* K2PbMnBr6 (potassium lead manganese bromide) (space group #148): r2SCAN+U+rVV10 ΔE_f -1.46 eV atom⁻¹
* Na2Pb2(CO3)3 (space group Amm2): r²SCAN ΔE_f -1.64 eV atom⁻¹
* MoPt3 (space group Pmmn): r²SCAN ΔE_f -0.30 eV atom⁻¹
* ZrNbAg2Ge4 (zirconium niobium silver germanide) (space group #99): r²SCAN ΔE_f -0.27 eV atom⁻¹
* intermetallic Sr2PdGa7 (space group #115): r²SCAN ΔE_f -0.55 eV atom⁻¹
* Tl2Cu2MnBr6 (thallium copper manganese bromide) (space group #12): r2SCAN+U+rVV10 ΔE_f -0.76 eV atom⁻¹
* intermetallic NbCuGa (space group #139): r²SCAN ΔE_f -0.26 eV atom⁻¹
* RbCoZnH6 (space group P312): r²SCAN ΔE_f -0.15 eV atom⁻¹
* ZrNb2P (zirconium niobium phosphide) (space group #63): r²SCAN ΔE_f -0.87 eV atom⁻¹
* Cl4 Cs2 F2 V1 (space group #12): r2SCAN+U+rVV10 ΔE_f -2.29 eV atom⁻¹
* CsTlSnO3 (space group C2/c): r²SCAN ΔE_f -1.42 eV atom⁻¹
* intermetallic Sr4ZnSn (space group #2): r²SCAN ΔE_f -0.38 eV atom⁻¹